CsMoCl₃ in P6̄m2, #187 by r2SCAN+rVV10 -> largest local moment 0.70 μB, saturation magnetization 0.00 T, energy of the lowest non-ferromagnetic order relative to the ferromagnetic state -2 meV per magnetic atom
GdCdAlTiO₆ in P1̄, #2 by r2SCAN+U -> net magnetization 0.00 Bohr magnetons per atom